Computed values

## thermal ALD growth of molybdenum on the Mo(321) surface from sequential pulses of Mo((CH₃)₃CN)2(N(CH₃)₂)2 and then H₂O, doses: 10 Pa for 2 s then 100 Pa for 10 s, with 5 s purges
a mean-field microkinetic model on optB88-vdW//rev-vdW-DF2 (worse than guessing on published processes) results
remark: this model missed its lab check; every site acts as a step edge in the model; the model has no sink for the precursor's carbon, so any that stays limits growth; saturation is unsure, as dense layers rebuild the surface; self-limited growth
net Mo growth per cycle (400 °C): 0.81 atoms/nm²